| Formula | Space group | Theory | Maximum atom-resolved spin moment [Bohr magnetons] |
|---|---|---|---|
| KFeBr4 | P4/mmm | r²SCAN | 3.782 |